First-principles data

[ωB97X-D3(BJ)] gaseous V(NtBu)Br3⁺, doublet, cation of: tribromo(tert-butylimido)vanadium: V Hirshfeld charge = 0.34 e, NtBu Hirshfeld charge = 0.36 e, minimum Hirshfeld charge on a single Br atom = 0.07 e, most positive Br net atomic charge by Hirshfeld partitioning = 0.17 e, Hirshfeld spin population on the V atom = -0.10, integrated Hirshfeld spin density on the tert-butylimido ligand = 0.73